crystal  space group  method  remark  formation energy [eV atom⁻¹]  observed
CuNiAuZn  F-43m  PBEsol  -  -0.07  -
Zr2Ni2GeSi3  Pm  PBEsol  -  -0.48  -
ordered NiGe0.25Si0.75  Pm  PBEsol  doubtful: it includes the strain energy of another functional's geometry  -0.51  -
BaCaHf2O6  P4/mmm  r²SCAN  doubtful: it includes the strain energy of another functional's geometry  -3.65  -
In2GaPAs2  Cm  PBEsol  -  -0.23  -
CoNi2B3  Amm2  MACE-MPA-0 (machine-learned potential)  -  -0.28  -
Zr2Co3Ge  P63/mmc  PBE  -  -0.50  -
Zr2VRe3  P63/mmc  PBE  -  -0.39  -
PtAgCuNi  Pmmm  PET-OMat-S (machine-learned potential)  -  0.01  -
Ti8O13  R-3  PBE  -  -2.95  -
YIn2Bi2As  P-6m2  PBE+D3(BJ)  -  -0.21  -
ε-FeSi  P213  vdW-DF  -  -0.26  formation enthalpy = -76.9 kJ/mol (298 K)
TaNb2WB4  R3m  PBE  -  -0.53  -
PbSnCTe  R3m  SevenNet-l3i5 (machine-learned potential)  doubtful: it includes the strain energy of another functional's geometry  0.51  -
Pb2ZrTiO6  Pmm2  SCAN  doubtful: it includes the strain energy of another functional's geometry  -2.69  -
Cr2WMoN4  P3m1  PBEsol  doubtful  -0.62  -